{"compound": "SiMe3(NEt2) adsorbed on amorphous SiO2 with 4.1 OH per nm²", "system": "coverage 0.69 per nm², intact", "method": "rev-vdW-DF2//r²SCAN+rVV10", "remark": "the same calculation in r2SCAN+rVV10 missed its lab check; one small patch, and a learned potential made the glass; the surface is metastable, as it has a lower form; at best metastable, as a reacted form is lower in r2SCAN+rVV10", "E_ads (negative for stable adsorption) [eV]": -1.00}
{"compound": "WSi2", "system": "step edge parallel to [1-10] between (110) terraces, C11b structure, unreconstructed, one layer high, from the vicinal (2 2 -1) surface with terraces 15.6 Å wide, second lowest-energy edge termination in PBEsol at midway chemical potentials, whose least coordinated atom is Si with 5 neighbours, stoichiometric", "method": "r²SCAN+rVV10 on rescaled PBEsol geometries", "remark": "such dipoles came out smaller than the few measured ones", "electric dipole moment of one repeat length of step (positive for work function change ΔΦ < 0) [D]": -0.278}
{"compound": "clean (110) surface of tungsten", "system": "HfCl4 adsorbed on a full inhibitor layer of (dimethylamino)dimethyl(octyl)silane (bound by SiMe2(nOct)(NMe2) → SiC11H26N* + CH3*; 1.3 per nm²), less one molecule per cell,, 1.48 nm² cell", "method": "r²SCAN+rVV10", "remark": "not checked against measurements", "molecular adsorption energy, E(surface + molecule) − E(surface) − E(molecule) [eV]": -2.61}
{"compound": "InGaZnO4", "space_group": "P2/m, monoclinic", "system": "V_{O}-Sn_{Ga} complex, with its cations ordered, on the O site with 2 Ga + 2 Zn neighbours at a mean 1.99 Å, net spin 1 μB at charge +2 and 0 μB at charge +1", "method": "DD-r²SCAN", "remark": "one charge is never the lowest (negative U); the pair isn't bound at some charges", "configuration coordinate displacement ΔQ for the +2/+1 transition [amu^½ Å]": 3.99, "largest atomic displacement between the +2 and +1 charge states [Å]": 0.24}
{"compound": "slab model of the orthorhombic Pca21 Hf0.5Zr0.5O2 (001) surface (free-standing, 8 cation layers)", "system": "polar axis c, Hf and Zr in alternate planes, in-plane lattice relaxed, with areas as cut, bare, faces named by its polarization as cut", "method": "r²SCAN+rVV10", "remark": "not checked against measurements; the film left that phase as it relaxed, and what it became depends on the search", "ECN of cation layer 1 from the P+ surface": 5.1, "ECN of cation layer 2 from the P+ surface": 6.2, "ECN of cation layer 3 from the P+ surface": 6.5, "ECN of cation layer 4 from the P+ surface": 6.5, "ECN of cation layer 5 from the P+ surface": 6.5, "ECN of cation layer 6 from the P+ surface": 6.5}
{"compound": "m-phase ZrO2 (space group P21/c) with 12.5% Si on the cation sublattice in a clustered, adjacent-site configuration", "system": "stress-free, Zr28Si4O64 cell", "method": "HSE06 on r²SCAN+rVV10 geometries", "remark": "not checked against measurements; the monoclinic phase is strongly distorted", "calculated energy band gap (counting any defect levels) [eV]": 5.09}
{"compound": "Zr(NMe2)4 adsorbed on Mo(110), with half a layer of O in threefold hollows (2×1)", "system": "coverage 0.89 per nm², intact", "method": "rev-vdW-DF2", "remark": "not checked against measurements; partly dissociated, with a bond stretched by over 18%", "E_ads (negative for stable adsorption) [eV]": -2.85}
{"compound": "antipolar Pbca ZrO2 co-doped with 3.12% La and 3.12% Al on the cation sublattice and charge-compensated by 1.56% vacancies on the O sublattice", "system": "stress-free, one quasi-random Zr30LaAlO63 cell", "method": "HSE06 on r²SCAN+rVV10 geometries", "remark": "not checked against measurements", "calculated energy band gap (counting any defect levels) [eV]": 5.16}